First-principles data

Calculations on tetragonal ZrTi2AgC (P4/mmm) with r2SCAN yield a colour CIELAB (L*) of 77, a colour CIELAB (a*) of -1, a colour CIELAB (b*) of 1 and a colour CIELAB (C*) of 2.
Calculations on triclinic C10H8N2S (P-1) with r²SCAN+rVV10 yield an electron density of states mass of 3.5 m_e, an effective density of conduction states at 300 K of 1.7e+20 per cm³, a distance to the next conduction band of 0.11 eV, a hole mass of 4.2 m_e, a hole density of states mass of 5.1 m_e and an effective density of valence states at 300 K of 2.9e+20 per cm³.
With r2SCAN, we obtain for monoclinic Li3MnPtO6 (C2) a sizes of spin moments (with spin-orbit coupling, Mn) of 2.46 μB and a sizes of spin moments (with spin-orbit coupling, Pt) of 0.22 μB.
Calculations on Ca2V(PO4)(P2O7) (P21/c) with r²SCAN+U shifted to the HSE06 gap yield an onset of direct absorption at 1 per μm of 3.61 eV, a theoretical onset above band gap of 0.17 eV, an onset of direct absorption at 10 per μm of 6.75 eV, a direct absorption at 589 nm of 0.00 per μm and an efficiency of an ideal solar cell 0.5 μm thick by direct absorption of 0.5 %.
With r2SCAN, we obtain for cubic RhPt7 (Fm-3m) an interband ε2 (0.5 eV) of 112, an interband ε2 (0.75 eV) of 69, an interband ε2 (1 eV) of 50, an interband ε2 (1.25 eV) of 40, an interband ε2 (1.5 eV) of 33 and an interband ε2 (2 eV) of 23.
With r²SCAN+U, we obtain for tetragonal LiFeGaF6 (P42nm) a mean Bader charge (Li) of 0.93 e, a mean Bader charge (Fe) of 1.62 e, a mean Bader charge (Ga) of 2.21 e and a mean Bader charge (F) of -0.79 e.
With r2SCAN, we obtain for monoclinic BaCuSi2P3 (P21/m) an electron mass (at 23° from a) of 0.25 m_e, an electron mass (along b) of 0.34 m_e and an electron mass (at 23° from the normal to the ab plane) of 1.7 m_e.
With r2SCAN, we obtain for orthorhombic TaRhAu (Imm2) an interband ε2 (3 eV) of 26 and an interband ε2 (5 eV) of 13.